Calculated properties

clean Ru(0001) surface, surface Ru atom (bonded to 9 Ru, and to P of the adsorbate; 0.1 Å above the adsorbate-free surface's top heavy atom; one of 3 alike) beside reacted PCl3 (split into P (on Ru) and 3 × Cl (on Ru)), 0.99 nm⁻² coverage
functional: r2SCAN+rVV10
remark: other products may be lower
shortest bond length Ru-Ru: 2.55 Å
longest bond length Ru-Ru: 2.86 Å
bond length Ru-P (to the adsorbate): 2.29 Å